{"formula": "Sr2MnSb2", "sg": "Pnma, #62", "xc": "r2SCAN+rVV10", "largest spin moment within a sphere [μB]": 4.22, "mean spin splitting in the top 1 eV of filled states [eV]": 0.012, "mean spin splitting in the bottom 1 eV of empty states [eV]": 0.009}
{"formula": "Ta3Pd2", "sg": "I4/mmm", "xc": "DFT-r2SCAN", "calculated band gap [eV]": 0.00}
{"formula": "Na2Cu7O2(SeO3)4Cl4", "sg": "P-1, #2", "xc": "r2SCAN+U", "magnetisation [T]": 0.074}
{"formula": "Na6CeO5", "sg": "I4mm", "xc": "DFT-r2SCAN", "hole mass (in the ab plane) [m_e]": 2.4, "hole mass (along c) [m_e]": 34}
{"formula": "IrPt2", "sg": "I4/mmm, #139", "xc": "DFT-r2SCAN", "absorption of a small sphere in water (400 to 700 nm) [μm²/μm³]": 8.9, "absorption of a small sphere in water (700 to 1350 nm) [μm²/μm³]": 1.7}
{"formula": "BaMg2Ag2", "sg": "I4/mmm", "xc": "DFT-r2SCAN", "quadrupole coupling size (Mg) [MHz]": 2.62, "highest NQR line (Mg) [MHz]": 0.786, "field gradient Vzz (Ag) [×10²¹ V/m²]": 7.32, "field gradient's asymmetry (Ag)": 0.00}
{"formula": "Ca2MgAu4Si3", "sg": "P-4m2, #115", "xc": "DFT-r2SCAN", "states at Fermi level with spin-orbit coupling [per eV per atom]": 0.39}
{"formula": "C17H9Cl2NO3Zn", "sg": "P-1, #2", "xc": "DFT-r2SCAN", "r2SCAN gap without the coupling [eV]": 1.67}
{"formula": "MnZrSnO6", "sg": "P4_2nm, #102", "case": "Sn-119 Mossbauer data", "xc": "DFT-r2SCAN", "isomer shift against CaSnO3 or SnO2 (Sn) [mm/s]": 0.10, "quadrupole splitting (Sn) [mm/s]": 0.41, "field gradient Vzz (Sn) [×10²¹ V/m²]": -4.46, "field gradient's asymmetry (Sn)": 0.86}
{"formula": "K4CaUSi4O14", "sg": "P-4n2, #118", "xc": "DFT-r2SCAN", "distance to the next valence band [eV]": 0.00}
{"formula": "Y2Pd4InSn3", "sg": "P-4m2", "xc": "DFT-r2SCAN", "states at the Fermi level per eV per atom of its element (Y 4d)": 0.81, "states at the Fermi level per eV per atom of its element (Pd 4d)": 0.26, "states at the Fermi level per eV per atom of its element (In 5s)": 0.042, "states at the Fermi level per eV per atom of its element (In 5p)": 0.34, "states at the Fermi level per eV per atom of its element (Sn 5s)": 0.034, "states at the Fermi level per eV per atom of its element (Sn 5p)": 0.45}
{"formula": "K3PtIn3O8", "sg": "R-3m, #166", "xc": "DFT-HSE06", "calculated band gap [eV]": 3.63}
{"formula": "Tl3Ho3US8", "sg": "R-3m, #166", "xc": "r2SCAN+rVV10", "nearest neighbours (U–S) [Å]": 2.72, "nearest neighbours (Ho–S) [Å]": 2.73, "nearest neighbours (Tl–S) [Å]": 3.22}
{"formula": "La8P3Se4S", "sg": "R-3m", "xc": "r2SCAN+rVV10", "states at the Fermi level [per eV per atom]": 0.35}
{"formula": "NaAu2PSe4", "sg": "I222", "xc": "r2SCAN+rVV10", "electron mass (along c) [m_e]": 0.60, "electron mass (along b) [m_e]": 0.74, "electron mass (along a) [m_e]": 2.2}
{"formula": "C10H9AuBrNS", "sg": "P-1, #2", "xc": "r2SCAN+rVV10", "electrons per atom (filled shells, N 2p)": 3.0, "band centre from the valence band top (filled shells, N 2p) [eV]": -6.00, "electrons per atom (filled shells, H 1s)": 0.7, "band centre from the valence band top (filled shells, H 1s) [eV]": -5.38, "electrons per atom (filled shells, Au 5d)": 9.5, "band centre from the valence band top (filled shells, Au 5d) [eV]": -1.94}
{"formula": "Cs2VCl6", "sg": "I4/mmm, #139", "xc": "r2SCAN + SOC", "orbital moments (spins along a, V) [μB]": -0.007, "orbital moments (spins along c, V) [μB]": -0.027}
{"formula": "C7H6Cl2N2S", "sg": "P-1, #2", "xc": "r2SCAN+rVV10", "mean Bader basin volume (C) [Å³]": 9.6, "mean Bader basin volume (H) [Å³]": 4.6, "mean Bader basin volume (N) [Å³]": 14.9, "mean Bader basin volume (S) [Å³]": 31.4, "mean Bader basin volume (Cl) [Å³]": 28.2}
{"formula": "Y3NbO7", "sg": "C2221", "xc": "DFT-r2SCAN", "electron density of states mass [m_e]": 1.7, "effective density of conduction states at 300 K [per cm³]": 5.6e+19, "distance to the next conduction band [eV]": 0.10, "hole mass [m_e]": 2.0, "hole density of states mass [m_e]": 2.2, "effective density of valence states at 300 K [per cm³]": 8.1e+19}
{"formula": "Li3HfV2Se6", "sg": "C2/m, #12", "xc": "DFT-r2SCAN", "electron density of states mass [m_e]": 15, "effective density of conduction states at 300 K [per cm³]": 1.5e+21, "distance to the next conduction band of its spin [eV]": 0.84, "hole mass [m_e]": 2.7, "hole density of states mass [m_e]": 3.3, "effective density of valence states at 300 K [per cm³]": 1.5e+20}
{"formula": "Mg4Ru2GeSi", "sg": "P-6m2", "xc": "DFT-r2SCAN", "absorption of a small sphere in water (400 to 700 nm) [μm²/μm³]": 20, "absorption of a small sphere in water (700 to 1350 nm) [μm²/μm³]": 6.9}
{"formula": "CrNi9In2", "sg": "P4/mmm", "xc": "DFT-r2SCAN", "unscreened plasma energy of free electrons [eV]": 2.78, "least unscreened plasma energy over polarisations [eV]": 2.28, "lowest plasmon [eV]": 12.51, "plasmonic quality −ε1/ε2 at 633 nm": 0.65, "sunlight absorbed by an opaque piece [%]": 31, "daylight through a 10 nm film [%]": 22}
{"formula": "KNaBi2Cl8", "sg": "P2/m, #10", "xc": "r2SCAN+rVV10", "electron density of states mass [m_e]": 2.2, "effective density of conduction states at 300 K [per cm³]": 8.1e+19, "distance to the next conduction band [eV]": 1.45, "hole mass [m_e]": 1.6, "hole density of states mass [m_e]": 2.4, "effective density of valence states at 300 K [per cm³]": 9.2e+19}
{"formula": "BaCu2BiSb", "sg": "P4/nmm, #129", "xc": "r2SCAN+rVV10", "unscreened plasma energy of free electrons [eV]": 4.49, "least unscreened plasma energy over polarisations [eV]": 2.26, "lowest plasmon [eV]": 11.95, "sunlight absorbed by an opaque piece [%]": 49, "daylight through a 10 nm film [%]": 30, "width of hyperbolic range [eV]": 0.32}